DFT results

When an O atom (bonded to H and C; donating an H bond to O) of intact adsorbed hexafluoroacetylacetone (enol) on Ru(0001) surface with a 1/4 ML p(2×2) oxygen adlayer in hcp hollow sites (coverage 0.99 per nm²) is calculated with RPBE ΔSCF on r2SCAN+rVV10 geometries (remark: not checked against measurements), the core-level O 1s binding-energy shift (relative to O bonded to H and C in gaseous Hhfac, after adding the adsorbate-free surface's work function) is -2.26 eV. When the reaction C=C + H2O → C(OH)-CH of one molecule with one C=C bond in a-C:H with 36 at.% H (modeled as C96H54) (at one 1.37 Å bond picked for a low product, with the attacked C bonded to 1 H and 2 C, and the double bond's other C to 3 C at angles of 108° and 127° to the bond) is calculated with r2SCAN+rVV10 (remark: the glass is a bond-switching model), the zero-point shift in the energy of the molecular precursor state at the bond (free gas and empty glass as reference) is 0.03 eV, the zero-point vibrational energy (ZPVE) correction to the saddle-point energy relative to the free molecule and the gas-free glass is 0.00 eV and the ZPE(products) − ZPE(free reactant molecule) − ZPE(empty glass) is 0.18 eV. We ran DFT-HSE06 on the complex formed by C at the Si position and Ge at the Si position in α-quartz SiO2 (charge +1, spin 1/2, about C1 symmetry, nucleus: Si with 4 O at 1.61 Å, 4.12 Å from the atom with the most spin) and found that its site spin magnetisation (Voronoi-cell integration) is 0.000 electrons. We ran HSE06 (relaxed in HSE06) on a-InGaZnO4:O_i (at a site where it rests at charge 0 as a peroxide ion, with O bonded to Zn at 1.95 Å, Zn at 2.06 Å, and O bonded to Ga at 1.90 Å, In at 2.32 Å) (remark: a learned potential made the glass; not checked against measurements, and a related check on crystals missed; one site in one model) and found that its effective electron correlation energy (U) is -1.61 eV. When an O atom (bonded to 3 Ga; 3.57 Å from the defect) at an O vacancy holding one H (charge -1; as H on metal; the missing O was bonded to 2 In and 1 Ga; nearest metals Ga at 1.8 Å, In at 2.2 Å, In at 2.2 Å, Ga at 3.4 Å and In at 3.5 Å) in amorphous multicomponent oxide with In, Ga and Zn cations in a mole ratio of 2:3:1 is calculated with LAK on r2SCAN geometries (remark: such values missed their lab check; a learned potential made the glass; it may ionize in a larger cell; metals trap two of the electrons, and in HSE06 such forms are almost never as stable as charge +1; includes a lasting rearrangement of the glass), the C_Q(¹⁷O) is 5.17 MHz. When a two-atom system of uncharged Br and Au in free space (lowest electronic state found, spin-unrestricted) is calculated with scalar-relativistic r2SCAN (remark: spin-contaminated, so the true ground state's may differ), the 2M_S at R = 0.35 Å is 0.00, the 2M_S at R = 0.6 Å is 0.00 and the 2M_S at R = 0.7 Å is 0.00. We ran rev-vdW-DF2//r2SCAN+rVV10 on the reaction GeH2(g) + Cl* → GeH2Cl* (insertion in a surface bond) at a surface Ge atom next to Ge on chlorine-passivated silicon (001) surface with 2×1 periodicity (2.36 nm² cell) (remark: not checked against measurements; a barrierless path may exist) and found that its barrier height referenced to the adsorbed state is 0.02 eV, its relative energy of the transition state (zero = separated reactants) is -0.49 eV, its activation energy of the reverse reaction is 1.55 eV and its effective energy barrier (largest climb from any state to any later state on the path) is 0.02 eV. When the complex formed by C at a substitutional site and a H interstitial in Ge-I (net spin 1 μB at charge 0 and 0 μB at charge -1, in a metastable form at charge 0) is calculated with HISS (remark: it has rearranged away from the named sites; this method missed its lab check), the (0/−) CTL above the VBM is 0.34 eV and the (0/−) CTL below the CBM is 0.73 eV. We ran ωB97X-D3(BJ) on gaseous ZrCl3(NHtBu)⁻ (doublet, anion of: (tert-butylamido)trichlorozirconium) and found that its Hirshfeld partial charge on zirconium is 0.38 e, its q_Hirshfeld per Cl atom is -0.36 e, its Hirshfeld charge on the tert-butylamido ligand is -0.29 e, its Hirshfeld spin population on the Zr atom is 0.82, its lowest Hirshfeld spin population on a single Cl atom is 0.04 and its highest Hirshfeld-partitioned spin population at a single Cl center is 0.05. We ran PBE0-D3(BJ)//ωB97X-D3(BJ) on the gas-phase ion-pair formation e⁻ + Cu(NHMe) → Cu⁻ + NHMe⁺ (rearranged) + e⁻ (remark: not checked against measurements) and found that its reaction threshold energy from thermochemistry at 0 K is 6.99 eV. When a rutile cell of 8 TiO2 formula units with 2 Ti replaced with Al and 1 O atom removed (lowest arrangement found, (101) film clamped to the lattice of SnO2, space group P1, the ideal rutile cell's axes) is calculated with DFT (LDA) (remark: the same calculation in r2SCAN+rVV10 missed its lab check; the cell is polar, so this may be a frozen ferroelectric's response; r2SCAN+rVV10 missed a lab check of how strain shifts anatase's soft mode; undoped rutile TiO2 comes out much too soft), the soft TO mode frequency for E ∥ a is 108 cm⁻¹, the soft-mode frequency (E ∥ b) is 108 cm⁻¹, the c-axis soft-mode frequency is 70 cm⁻¹, the fraction of the a-axis ionic permittivity due to the soft mode is 0.22, the relative weight of the soft mode in the phonon part of the permittivity (E ∥ b) is 0.31 and the fraction of the c-axis ionic permittivity due to the soft mode is 0.11. We ran DFT-r2SCAN on Ga2O3 (C2/m, #12) (β-gallia-type structure, axes b < c < a, β = 104°, in compression along [010], other stresses relaxed) (remark: past the first instability in r2SCAN) and found that its transverse strain perpendicular to the loading direction and to [100] at 12% compressive strain is 0.7 %, its transverse strain perpendicular to the loading direction and to [100] at 14% compressive strain is 1.1 %, its transverse strain perpendicular to the loading direction and to [100] at 16% compressive strain is 1.2 %, its transverse strain perpendicular to the loading direction and to [100] at 18% compressive strain is 1.5 %, its transverse strain perpendicular to the loading direction and to [100] at 20% compressive strain is 1.8 % and its transverse strain perpendicular to the loading direction and to [100] at 22% compressive strain is 2.1 %. When the removal of one surface atom as Ni(g) on N/Ni(100) with 1.0 N atoms nm⁻² adsorbed on the originally clean surface (0.96 nm² cell) is calculated with rev-vdW-DF2//r2SCAN+rVV10 (remark: not checked against measurements; an upper bound; its electronic state is in doubt), the removal energy of the most easily removed site found, with surface species providing any ligands is 5.68 eV. When an In atom (bonded to 6 O at 2.12 to 2.63 Å) in amorphous multicomponent oxide with In, Ga and Zn cations in a mole ratio of 2:2:1 (defect-free, quenched sample 4) is calculated with HSE06 on r2SCAN geometries (remark: such values missed their lab check, which had only other elements; a learned potential made the glass), the nuclear quadrupole interaction constant C_Q(¹¹⁵In) is 303 MHz. When the gas-phase reaction SeEt2 + NH3 → SeEt(NH2) + C2H6 is calculated with CCSD(T)//PBE0-D3(BJ) (remark: not checked against measurements), the 298 K reaction enthalpy is 42.4 kJ/mol. We ran transition-state theory on r2SCAN+rVV10 on the etch step *Ti + *NH2 + HF(g) → *Ti-F + NH3(g) (HF turning NH2 into NH3; once the site has reacted with 1 HF) on TiN(111), with a full layer of NH in the places of the next N (0.93 nm² cell) (remark: not checked against measurements; the products lie above the transition state) and found that its log10(rate/s⁻¹) per free site, from the gas at 1 Torr and 250 °C is 4.3, its log10(rate/s⁻¹) per free site, from the gas at 1 Torr and 600 °C is 3.5, its base-10 logarithm of the forward rate constant in s⁻¹ at 25 °C, with the adsorbed state as the initial state is 7.1, its base-10 logarithm of the forward rate constant in s⁻¹ at 250 °C, with the adsorbed state as the initial state is 9.1 and its base-10 logarithm of the forward rate constant in s⁻¹ at 600 °C, with the adsorbed state as the initial state is 10.1. We ran rev-vdW-DF2 on the elementary step (CH3)3CNH* + * → (CH3)3CN* + H* on TaSi2(10-12) with Si termination and found that its transition-state N–H bond length for the bond being broken is 1.58 Å, its modulus of the imaginary harmonic frequency of the transition structure on a rigid slab is 1356 cm⁻¹, its net QTAIM charge on the adsorbate in the transition state is -1.21 e and its ZPE(TS) − ZPE(reactant state) is -0.23 eV. We ran DFT-PBEsol on interstitial N (N_i) diffusion in B1 TiC (path: the lowest for long-range travel) (remark: a rival form or path lies close; not checked against measurements) and found that its migration barrier at a hydrostatic volumetric strain of -1.5% is 2.893 eV, its migration barrier at a hydrostatic volumetric strain of +1.5% is 2.809 eV, its migration energy at -2% biaxial strain in the (001) plane for the most favorable orientation is 2.949 eV, its migration energy at +2% biaxial strain in the (001) plane for the most favorable orientation is 2.767 eV, its activation energy for migration in the most favorable orientation, uniaxially stressed along [100] to -1% strain is 2.867 eV and its activation energy for migration in the most favorable orientation, uniaxially stressed along [100] to +1% strain is 2.829 eV. We ran RPBE//rev-vdW-DF2 on the reaction Co(CH3N(CH2)CH2CH2N(CH3)CH3)* → Co* + CH3N(CH2)CH2CH2N(CH3)CH3* on Al/Co-terminated CoAl(110) (remark: the program warned about an electronic state; DFT didn't follow the whole path; the saddle is mainly another motion than the bond's breaking) and found that its activation energy from the adsorbed reactant is 1.30 eV. We ran BEEF-vdW on rev-vdW-DF2 geometries on an ordered monolayer of the thiol C4H10S (R-SH → RS* + H*, R = butyl, H* on a surface anion) on bare wurtzite ZnO(10-10) (2.98 molecules per nm², 1 per cell) (remark: not checked against measurements) and found that its per-molecule reaction energy ΔEr (from the uncoated surface and gaseous reactant, ΔEr < 0 favorable) is -1.79 eV. We ran DFT-r2SCAN on an O atom (neighbours Ga at 1.86 Å (which has 4 O), Ga at 1.91 Å (5 O), Ga at 1.98 Å (4 O); 2.23 Å from the defect) at an O vacancy holding one H (charge +1; as H on metal; the missing O was bonded to 3 Ga; nearest metals Ga at 1.8 Å, Ga at 2.0 Å, Ga at 2.3 Å, Zn at 3.2 Å and Ga at 3.3 Å) in a-GaZnO (Ga:Zn = 2:1) (remark: not checked against measurements; a learned potential made the glass; without the cell's charged background, about 0.2 eV higher per unit of positive charge; with the core hole its sign may differ) and found that its initial-state contribution to the O 1s binding energy shift from the average over O atoms in the defect-free film is 0.67 eV and its defect-induced initial-state shift in the O 1s binding energy of the same atom is 0.80 eV. We ran HSE06 at r2SCAN's lattice on O on N's site next to a vacancy of B in BN (F-43m) (charge -2, C3v symmetry, atom: the defect's O, with 3 B as neighbours) and found that its Einstein wavenumber ν̃_E in the stiffest direction with the remaining atoms held fixed is 751 cm⁻¹. We ran HSE06-D3(BJ)//r2SCAN+rVV10 on the reaction O-HfI3* + H2O → O-HfI2(OH)* + HI (co-reactant's ligand exchange; following O-H* + HfI4 → O-HfI3* + HI; the grafted Hf is bonded to two O and one OH of the surface) on hydroxylated (-111) surface of monoclinic HfO2, bearing 2.3 terminal and 2.3 bridging OH groups per square nanometre (1.31 nm² cell) (remark: not checked against measurements) and found that its E_ads of the unreacted molecule (negative = bound) is -1.67 eV, its reaction energy with both reactants and products at infinite separation is 0.39 eV, its ΔE_rxn from the separated reactants to the separated products, at the most favourable site found is 0.36 eV, its reaction energy excluding product desorption (separated reactants to adsorbed products) is -0.31 eV and its product desorption energy is 0.70 eV. We ran LC-ωPBE-D3(BJ)/SMD//B3LYP-D4 on Si-Br bond scission by NH3 in the halogen-etched Si model cluster Si(SiH3)3-Br in water (3 further explicit waters, etchant at 1 mol/L, associative path) (remark: this method missed its lab check; the change with temperature is unreliable) and found that its log₁₀(k_TST/s⁻¹) per bond (80 °C, [etchant] = 1 M) is 5.0. We ran HSE06-D3(BJ)//r2SCAN+rVV10 on the etch reaction ScF3(s) + PMe3(g) → ScF3(PMe3)(g) of bulk ScF3 (Pm-3m) (remark: only r2SCAN+rVV10 has a lab check's verdict) and found that its energy of the overall reaction per atom removed is 2.31 eV. When Sn-doped t-HfO2 (P42/nmc) with 3.12% cation substitution and 3.12% of O sites vacant, the vacancies left uncompensated (stress-free, one quasi-random Hf31SnO62 cell) is calculated with HSE06 on r2SCAN+rVV10 geometries (remark: not checked against measurements), the computed Eg (counting any defect levels) is 2.62 eV. We ran r2SCAN+rVV10//rev-vdW-DF2 on the decomposition of surface-bound CH3N(CH3)CH2C(CH2)O to surface-bound CH3N(CH3)CHC(CH2)O and hydrogen adatom on Cu(111) (remark: the same calculation in rev-vdW-DF2 missed its lab check) and found that its activation energy from the adsorbed reactant is 1.07 eV. We ran ωB97M-V//ωB97X-D3(BJ) on gaseous Rh(hfac)(cod) (name: (1,5-cyclooctadiene)(hexafluoroacetylacetonato)rhodium) and found that its energy change on structural relaxation of the cation after vertical ionization is -0.27 eV and its ΔE for anion relaxation from the neutral equilibrium structure is -0.37 eV. When the reaction O-H* + Hf(NMe2)4 → O-Hf(NMe2)3* + HNMe2 (first ligand exchange) on GaN(0001), with OH on three in four of the top Ga atoms and H2O on the rest (1.05 nm² cell) is calculated with r2SCAN+rVV10 (remark: this method missed its lab check on barriers; a barrierless path may exist; a lower path may exist; other bonds change too; the polar slab has an unscreened field), the reverse reaction barrier relative to the adsorbed product state is 1.59 eV. We ran transition-state theory on rev-vdW-DF2//r2SCAN+rVV10 on the reaction [C2H5O]* + HfCl4 → Cl* + [C2H5O]HfCl3 at a full inhibitor layer of ethanol (bound by EtOH → C2H5O* + ½ H2; 6.7 per nm²) on clean (110) surface of tungsten (1.48 nm² cell, gas at 10 Pa) (remark: not checked against measurements; a higher saddle may lie on the way; a lower path may exist; an unconfirmed saddle; the separated products may be too high; with estimated vibrations) and found that its log10 of the net rate per site in s⁻¹ at 150 °C, ignoring competing reactions is -20.6, its log10 of the net rate per site in s⁻¹ at 250 °C, ignoring competing reactions is -16.9 and its log10 of the net rate per site in s⁻¹ at 350 °C, ignoring competing reactions is -14.3. We ran r2SCAN+rVV10 on the short-circuited VN(111)/Pca2_1-ZrO2(001)/VN(111) heterostructure with each electrode terminated by its N plane (8 cation planes thick, rock-salt VN strained to fit the film, abrupt single-domain model, polarization counted from cubic fluorite) (remark: not checked against measurements; the electrode is strained by up to 5.0%; an electrode reconstructed) and found that its internal electric field along the film normal (positive along the polarization) is 2.8 MV/cm. We ran HISS on Cl on O's site in amorphous In-Ga-Zn oxide (In:Ga:Zn = 10:1:1) (at an O site originally bonded to Ga at 1.84 Å, In at 2.04 Å, In at 2.14 Å, Fermi level at the conduction band minimum, against ½Cl2 and ½O2) (remark: a learned potential made the glass; not checked against measurements; one site in one model; includes a lasting rearrangement of the glass) and found that its formation energy of the defect in the +1 charge state is 1.96 eV.